First-principles data

| Formula | Symmetry | Method | Result |
|---|---|---|---|
| C5H10N7NaO2 | P-1 | r2SCAN+rVV10 | hole mass 13° off the c-axis 3.5 mₑ; effective mass of holes at 8° to the bc-plane normal 7.1 mₑ; hole effective mass at 15° from the normal to the ac plane 23 mₑ |
| monoclinic KSr2PuO6 | P21/c | r2SCAN | hole mass 14° off the c-axis 3.1 mₑ; hole eff. mass (b direction) 4.1 mₑ; effective mass of holes at 14° to the bc-plane normal 5.3 mₑ |
| monoclinic Ba2LaMoO6 | C2/m | r2SCAN+U | m*h (9° off [10−1]) 4.3 mₑ; hole eff. mass (b direction) 4.5 mₑ; m*h (26° off [101]) 16 mₑ |
| rhombohedral K3La3TiS8 | R-3m | r2SCAN+rVV10 | effective mass of holes in the a–b plane 1.0 mₑ; c-axis hole mass mh,c 7.8 mₑ |